HSE12s predicts that a hafnium-for-zirconium substitution in tetragonal ScZrAl [#107] (1 in 9) has a density of electronic states g(E) within roughly 0.4 eV on either side of the Fermi level of 0.584 states/eV per atom.
HSE12s gives a neutral interstitial oxygen atom in monoclinic Pd2Cu3 [#12] (30-atom cell) a density of electronic states g(E) within roughly 0.4 eV on either side of the Fermi level of 0.189 states/eV per atom.
rev-vdW-DF2 predicts that Hf3C2 [C2/m] has a density of electronic states g(E) within roughly 0.4 eV on either side of the Fermi level of 0.473 states/eV per atom.
LAK gives Fe6GaGe [Fm-3m] a density of electronic states g(E) within roughly 0.4 eV on either side of the Fermi level of 0.434 states/eV per atom, an electron spin polarization in an energy window around EF of -25.54 % and a maximum local spin moment of 2.747 Bohr magnetons.
WC predicts that tetragonal La4YSn3 [#140] has a density of electronic states g(E) within roughly 0.4 eV on either side of the Fermi level of 1.116 states/eV per atom.
PBEsol+SOC gives CeNbO4 [C2/c] a density of electronic states g(E) within roughly 0.4 eV on either side of the Fermi level of 1.288 states/eV per atom, a maximum local spin moment of 0.718 Bohr magnetons and a magnitude of the largest atomic orbital magnetic moment of 0.812 Bohr magnetons.
HSE12s gives orthorhombic Sr2MgAu4Ge3 [#21] a density of electronic states g(E) within roughly 0.4 eV on either side of the Fermi level of 0.349 states/eV per atom.
LDA predicts that an iridium-for-platinum substitution in A15 Mo3Pt (25% Ir) (remark: doubtful) has a density of electronic states g(E) within roughly 0.4 eV on either side of the Fermi level of 1.047 states/eV per atom.
rVV10 predicts that a bismuth-for-tin substitution (site 1 of 3) in monoclinic Sn3PtS5Te3 [#8] (1 in 6) has a density of electronic states g(E) within roughly 0.4 eV on either side of the Fermi level of 0.320 states/eV per atom.
LAK predicts that a carbon-for-nitrogen substitution (next to 3 In and 3 Nb) in hexagonal In2TaNbN4 [#187] (25% C) has a density of electronic states g(E) within roughly 0.4 eV on either side of the Fermi level of 0.346 states/eV per atom.
r2SCAN+rVV10 gives a neutral cobalt antisite on the calcium site in cubic CaLaCo4 [#216] (24-atom cell) a density of electronic states g(E) within roughly 0.4 eV on either side of the Fermi level of 0.828 states/eV per atom, an electron spin polarization in an energy window around EF of -61.98 %, a net μ_spin per cell of 22.19 Bohr magnetons and a maximum local spin moment of 1.764 Bohr magnetons.
vdW-DF-cx predicts that Y4InS2 [P21/m] has a density of electronic states g(E) within roughly 0.4 eV on either side of the Fermi level of 0.639 states/eV per atom.
r2SCAN gives a neutral antimony vacancy in cubic AuAgSb [#216] (24-atom cell) a density of electronic states g(E) within roughly 0.4 eV on either side of the Fermi level of 0.356 states/eV per atom.
PBEsol gives a neutral tellurium vacancy in cubic PdBiTe [#198] (24-atom cell) a density of electronic states g(E) within roughly 0.4 eV on either side of the Fermi level of 0.449 states/eV per atom.
r2SCAN gives a neutral carbon vacancy (site 2 of 2) in orthorhombic ZrTa2C3 [#71] (30-atom cell) a density of electronic states g(E) within roughly 0.4 eV on either side of the Fermi level of 0.274 states/eV per atom.
HSE06 gives a neutral copper vacancy (site 4 of 5) in monoclinic AuCu7Sn8 [#10] (32-atom cell) a density of electronic states g(E) within roughly 0.4 eV on either side of the Fermi level of 0.288 states/eV per atom.
r2SCAN+D3(BJ)-ATM gives Zr2N [I41/amd] a density of electronic states g(E) within roughly 0.4 eV on either side of the Fermi level of 0.412 states/eV per atom.
r2SCAN gives orthorhombic TaGeTe4 [#36] a density of electronic states g(E) within roughly 0.4 eV on either side of the Fermi level of 0.375 states/eV per atom.
HSE06 predicts that a cobalt-for-nickel substitution (next to 8 Ni and 4 V) in tetragonal V4Ni5 [#139] (1 in 15) has a density of electronic states g(E) within roughly 0.4 eV on either side of the Fermi level of 0.746 states/eV per atom.
r2SCAN gives rhombohedral Sc4RhPt2Pd [#166] a density of electronic states g(E) within roughly 0.4 eV on either side of the Fermi level of 0.559 states/eV per atom.
r2SCAN+D3(BJ)-ATM predicts that a neutral scandium vacancy (next to 2 Ge, 10 Sc and 3 Te) in hexagonal Sc10Ge3Te3 [#189] (32-atom cell) has a density of electronic states g(E) within roughly 0.4 eV on either side of the Fermi level of 0.803 states/eV per atom.
HSE06 gives orthorhombic W2MoVO8 [#35] a density of electronic states g(E) within roughly 0.4 eV on either side of the Fermi level of 0.214 states/eV per atom.
r2SCAN+D3(BJ) gives a neutral hafnium vacancy (site 3 of 3) in monoclinic Hf3VS8 [#10] (24-atom cell) a density of electronic states g(E) within roughly 0.4 eV on either side of the Fermi level of 0.249 states/eV per atom, an electron spin polarization in an energy window around EF of -54.51 %, a net μ_spin per cell of 1.983 Bohr magnetons and a maximum local spin moment of 0.654 Bohr magnetons.
r2SCAN predicts that a platinum-for-germanium substitution in A15 triniobium germanide (1 in 8) has a density of electronic states g(E) within roughly 0.4 eV on either side of the Fermi level of 0.954 states/eV per atom.